Simulation summary

Within HSE06 on r²SCAN geometries, Tl-doped Si$_{3}$Ge (P-4m2, 1.5×10²¹ cm⁻³, 4.17% of Si sites substituted) (ordered alloy, periodic neutral dopants, 2Si+2Ge neighbor site, undoped r2SCAN lattice parameters, site sym. mm2, w/o SOC) (remark: not checked against measurements; another form is close in energy, and other methods may prefer it) is found to have an energy of the conduction-band valley on the Γ→Z line at 0.33 of its length relative to the CB minimum, undoped host of 0.180 eV and a doped-minus-undoped energy of the conduction valley at 0.33 of the way from Γ to Z relative to the conduction band edge of 0.007 eV.
Within r²SCAN, Si$_{3}$Ge (space group P-4m2) in which Pb replaces 6.25% of the Ge atoms (7.5×10²⁰ cm⁻³) (long-range-ordered alloy, regularly spaced neutral dopants, constrained to the pristine r2SCAN cell, no SO coupling) (remark: not checked against measurements) is found to have an energy of the conduction-band valley on the Γ→Z line at 0.33 of its length relative to the CB minimum, undoped host of 0.189 eV and a doped-minus-undoped energy of the conduction valley at 0.33 of the way from Γ to Z relative to the conduction band edge of 0.042 eV.